First-principles data

We ran SCAN on the (10-10) face of KTlCl₂ in P-3m1 (15.0 Å film) and found that its IP is 6.39 eV.

When the (110) face of zinc-blende tin monocarbide (5.4 Å film, hydrogen-capped) is calculated with WC, the IP is 4.66 eV.

We ran HSE06@PBE on a sheet of BiSbS₃ and found that its IP is 6.29 eV.

We ran RPBE+D3 on the (010) face of Al₂GaP₂As in Imm2 (5.9 Å film) and found that its IP is 5.24 eV.

We ran DFT-PBEsol on the (11-20) face of ferroelectric lithium metatantalate in R3c (7.7 Å film) and found that its IP is 7.03 eV.

When a sheet of berndtite (stannic sulfide) in P-3m1 (3 layers) is calculated with DFT-HSE06, the IP is 7.24 eV. Measurements on SnS2 (P-3m1) find an ionisation energy of 6.54 eV.

When a sheet of GeSb₂Se₄ in R3m (1 layer) is calculated with DFT (LDA) (remark: doubtful), the IP is 5.75 eV.

We ran DFT-PBE on a sheet of Si₃H (with Cl for the outermost H) and found that its IP is 5.70 eV.